First-principles data

Formula & Symmetry & Case & Theory & Remark & Result \\
\hline
cyclo[CH2CH2CH2CH2CH]* on Al-terminated θ-CuAl2(001) & - & - & optB88-vdW//rev-vdW-DF2 & the same calculation in rev-vdW-DF2 missed its lab check & E_f (vs. CH4(g), H2(g)) 3.34 eV \\
vertical heterostructure of one WSe2 monolayer on one polar α-In2Se3-type In2S3 monolayer & - & 2×2/√3×√3 stacking, 30° rotation, mismatch taken up by the polar layer, its dipole and fourfold-coordinated side facing WSe2 & HSE06 on r2SCAN+rVV10 geometries & not checked against measurements & computed band-gap energy 1.8 eV \\
4H-carborundum & No. 186 & interstitial zinc diffusion, path: the lowest for long-range travel within one plane, charge 0 & hybrid DFT (HSE06) & a rival form or path lies close; not checked against measurements & lowest principal value of the migration dipole tensor, P_saddle − ⟨P_ground⟩ with the ground state averaged over its orientations (positive when it dilates the lattice) -5.2 eV; middle eigenvalue of ΔP = P_saddle − ⟨P_ground state⟩, with ⟨ ⟩ the average over orientations (positive for lattice expansion) -5.0 eV; highest principal value of the activation elastic dipole tensor (saddle point minus orientation-averaged ground state, positive for expansion) 7.7 eV \\
the reaction CH3CH* + O* → CH2CH* + OH* on W(110) & - & - & rev-vdW-DF2 & not checked against measurements & reaction energy with each species adsorbed separately 0.48 eV \\
initially bare monoclinic HfO2(-111), after adsorbing 1.5 HBr per nm² & - & 1.31 nm² cell & r2SCAN+rVV10 & - & number of severed backbonds in the slab cell 0.0 \\
a shorted capacitor of polar (Pca21) HfO2 (001) between Ti(0001) electrodes & - & 8 cation planes thick, hcp Ti strained to fit the film, abrupt single-domain model, polarization counted from cubic fluorite, planes counted from the interface that the polarization points away from & r2SCAN+rVV10 & not checked against measurements & mean net Bader charge on the cations of cation layer 1 2.17 e; mean net Bader charge on the cations of cation layer 2 2.65 e; mean net Bader charge on the cations of cation layer 3 2.66 e; mean net Bader charge on the cations of cation layer 4 2.66 e; mean net Bader charge on the cations of cation layer 5 2.66 e; mean net Bader charge on the cations of cation layer 6 2.65 e \\
unimolecular decomposition Al(CF3)2⁻ → CF3 + Al(CF3)⁻ in vacuum & - & - & ωB97M-V//ωB97X-D3(BJ) & not checked against measurements & energy change on dissociation at 0 K 3.71 eV \\
an interstitial O2 molecule in amorphous Ga-Zn oxide (Ga:Zn = 2:1) & - & at a site beside a void where it rests at charge 0 as a triplet O2 molecule, with O bonded to Zn at 2.34 Å, and O bonded to no metal & HISS & a learned potential made the glass; not checked against measurements, and a related check on crystals missed; one site in one model & E_CBM - E(-1/-2) 0.93 eV \\
gas-phase formation of Sc(C2H5)Cl2 and Zn(C2H5)Cl from ScCl3 and Zn(C2H5)2 via ligand exchange & - & - & CCSD(T)//ωB97X-D3(BJ) & not checked against measurements & ΔH_rxn at 298 K 39.1 kJ mol⁻¹ \\
diamond (C) & - & manganese substitutional, defects of charge -1 at 1 × 10²⁰ cm⁻³, no scattering by free electrons or holes & r2SCAN + T-matrix and Boltzmann transport & this method missed its lab check on dopants that give free carriers & average inverse phonon lifetime due to defects at 4 THz 1.0 ns⁻¹; average inverse phonon lifetime due to defects at 6 THz 10 ns⁻¹; average inverse phonon lifetime due to defects at 8 THz 220 ns⁻¹; average inverse phonon lifetime due to defects at 12 THz 100 ns⁻¹; average inverse phonon lifetime due to defects at 16 THz 130 ns⁻¹; average inverse phonon lifetime due to defects at 24 THz 110 ns⁻¹ \\
MoF6 on a-SiO2 with 2.1 Me3SiO and 2.1 OH per nm² & - & coverage 0.69 per nm², reacted: split into MoCH3F5 (with CH3 from the surface, unbound) and F (on Si), 1 Mo-F bond opened & RPBE-D3//r2SCAN+rVV10 & not checked against measurements; one small patch, and a learned potential made the glass; the surface is metastable, as it has a lower form; other products may be lower & E_ads for reactive adsorption from the gas phase (negative if exothermic) -0.56 eV \\
wurtzite-structure AlN with 33.3% of its cation sites occupied by Sb & - & fully relaxed, single Al32Sb16N48 SQS, single domain & DFT-LDA & not checked against measurements; the gap is narrow, which makes responses unsure; functionals disagree widely & piezoelectric modulus e33 1.30 C/m2 \\